First-principles data

## RuIrO₄ (space group Pmn2₁)
GGA-PBEsol results
average DOS within approximately ±0.4 eV of the Fermi level: 0.528 states/eV per atom

## La₈AsP₃Sb₄ (space group I4/mmm), using the Y₈AsP₃Sb₄ cell parameters
WC results
average DOS within approximately ±0.4 eV of the Fermi level: 0.202 states/eV per atom

## Si₅C (space group P2/m), (001) biaxial strain, ε_∥ = -2.25%, ε_⊥ = 0
r²SCAN results
average DOS within approximately ±0.4 eV of the Fermi level: 0.092 states/eV per atom

## V2SnO6 (space group P-31m), spins alternating (11-20) planes
GGA-PBEsol results
average DOS within approximately ±0.4 eV of the Fermi level: 0.359 states/eV per atom
largest local magnetic moment (spin contribution): 0.000 μ_B
relative energy vs. FM start: -41.99 meV per V atom

## D024 TiPt3 (space group P63/mmc), -1% biaxial strain in the (0001) plane
r²SCAN results
remark: doubtful: the average over energy may be far from the value at the Fermi level itself, and can even change the other way
average DOS within approximately ±0.4 eV of the Fermi level: 0.504 states/eV per atom

## Ag₉Cu₃Sn₄ (space group Pm), -4.5% (010) biaxial strain
LDA results
average DOS within approximately ±0.4 eV of the Fermi level: 0.269 states/eV per atom

## Ag₃CuBr₈ (space group R3̄m), P = 4 GPa
LDA results
average DOS within approximately ±0.4 eV of the Fermi level: 0.713 states/eV per atom

## Fe₆Cu₃PdNi₂ (space group P4/mmm)
r²SCAN results
average DOS within approximately ±0.4 eV of the Fermi level: 0.631 states/eV per atom
spin polarisation near the Fermi level: -55.29 %
largest local magnetic moment (spin contribution): 3.046 μ_B

## C6H10Te6 (space group C2), at 6 GPa
OFR2 results
average DOS within approximately ±0.4 eV of the Fermi level: 0.161 states/eV per atom

## Pd₃Ni₃Ag₂AuSn₆ (space group R3)
LDA results
average DOS within approximately ±0.4 eV of the Fermi level: 0.366 states/eV per atom

## NiWSe₄ (space group P2/c), uniaxial strain ε = +1.5% along [100]
r²SCAN results
average DOS within approximately ±0.4 eV of the Fermi level: 0.622 states/eV per atom
elastic strain energy: 1.078 meV/atom
uniaxial stress σ (positive in tension): 1.230 GPa

## V₁₂GeAs₃ (space group Fm3̄)
r²SCAN results
average DOS within approximately ±0.4 eV of the Fermi level: 0.868 states/eV per atom

## Sn₄Zn₄Te₃Se₅ (space group Cmm2), 58% unlike-species pairs, Cmm2 ordering
vdW-DF results
average DOS within approximately ±0.4 eV of the Fermi level: 0.106 states/eV per atom

## Ta2TiMo9 (space group Immm), on the lattice of Hf2TiMo9
r²SCAN+SOC results
average DOS within approximately ±0.4 eV of the Fermi level: 0.543 states/eV per atom

## Ca3Cu2Be2P4 (space group P-3m1)
GGA-PBEsol results
average DOS within approximately ±0.4 eV of the Fermi level: 0.170 states/eV per atom
arithmetic mean of the Voigt and Reuss shear moduli: 52.62 GPa
E_Hill: 130.3 GPa
elastic tensor component C11: 177.3 GPa
elastic tensor component C12: 51.48 GPa
elastic tensor component C13: 45.43 GPa

## TiAg (space group R3̄m)
r²SCAN results
average DOS within approximately ±0.4 eV of the Fermi level: 1.176 states/eV per atom